Calculated properties

When an O atom (bonded to 1 Ga and 2 Zn at 1.81 to 1.93 Å) in InGaZnO4 in the amorphous state (melt-quench model no. 1, without defects) is calculated with LAK on r2SCAN geometries (remark: such values missed their lab check; a learned potential made the glass; the sign means little, as η is near 1), the ¹⁷O C_Q is 3.48 MHz.